Task: estimate the PBEsol result for a neutral palladium monovacancy (VPd) (site 4 of 5) in Mg₃Pd₁₂Al [P4/mmm, no. 123] (supercell size: 32 atoms).
Answer: density of states within about 0.4 eV of the Fermi level 0.788 states/eV per atom

Q: What does vdW-DF-cx give for the (110) surface of KNa2P [Fm-3m] (5.1 Å film)?
A: The electron affinity is 2.33 eV.

Q: What does r2SCAN+SOC give for Ba₂Au₄In₃Sb [P4̄m2, no. 115]?
A: The density of states within about 0.4 eV of the Fermi level is 0.495 states/eV per atom.

Task: estimate the HSE06 result for the Zr₂RuZn (110) surface [P4/mmm, no. 123] (6.9 Å thin film).
Answer: calculated band gap 0.00 eV

Task: estimate the r2SCAN result for the SrInClBr₂ (010) surface [P2₁/m, no. 11] (14.1 Å thin film).
Answer: electron affinity 2.25 eV

Q: What does r2SCAN+SOC give for a tin dopant on an aluminum site (SnAl) (10-fold site) in Zr₂Al₃ [Fdd2, no. 43] (substitution level 1/18)?
A: The density of states within about 0.4 eV of the Fermi level is 0.482 states/eV per atom.

Q: What does PBEsol give for the MoNi₂ (001) surface [I4/mmm, no. 139] (10.7 Å thin film)?
A: The work function is 4.36 eV.

Q: What does r2SCAN give for N substituting for B in Mg2Rh5AlB2 [P4/mbm] (1 in 8)?
A: The lattice constant a is 9.328 Å, the lattice constant c is 2.903 Å, the mean distance from the doped site to its 6 nearest neighbours is 2.137 Å and the change in volume per atom is -0.040 %.

Task: estimate the PBEsol result for a neutral silicon monovacancy (VSi) (site 5 of 6) in GeSi₅ [R3, no. 146] (48-atom host supercell, Si-rich regime).
Answer: formation energy 3.04 eV

Q: What does PET-MAD-S 1.6 (machine-learned potential) give for LiCa₅Zn₅Sn [Imm2, no. 44]?
A: The highest zone-centre vibration of the computed cell is 288.1 cm⁻¹.

Q: What does r2SCAN+D3(BJ) give for I substituting for Te in Nb2Te [P4/nmm] (1 in 8)?
A: The substitution energy is 0.72 eV.

Q: What does r2SCAN give for a cobalt dopant on a rhodium site (CoRh) in HfRhNi₂ [P4/mmm, no. 123] (substitution level 1/8)?
A: The substitution energy is 1.03 eV.

Task: estimate the r2SCAN+rVV10 result for a silicon dopant on an antimony site (SiSb) in In₃SbS₆ [P2₁/m, no. 11] (substitution level 1/4).
Answer: net spin moment of the cell 1 μB and largest spin moment on one atom 0.283 μB

Task: estimate the PBEsol result for Ga substituting for Ge in Y2CdGe2 [P4/mbm] (1 in 12).
Answer: substitution energy 0.36 eV

Task: estimate the PET-OMat-S (machine-learned potential) result for Au substituting for Pd in PdIn [Pm-3m] (1 in 16).
Answer: substitution energy 0.80 eV

Task: estimate the SevenNet-l3i5 (machine-learned potential) result for a neutral arsenic monovacancy (VAs) in Ba₂Ag₂AsSb [P6̄m2, no. 187] (24-atom simulation cell, with respect to the elemental phases).
Answer: formation energy 1.92 eV